{"formula": "Sr2PO3N", "sg": "Pnma", "xc": "DFT (r2SCAN)", "density [g/cm³]": 4.57, "energy above competing phases [meV/atom]": -46, "cohesive energy [eV/atom]": 5.53}
{"formula": "MoGe2", "sg": "Pnma", "case": "(102) surface", "xc": "RPBE", "adsorption energy of whole N2 in RPBE [eV]": -0.17}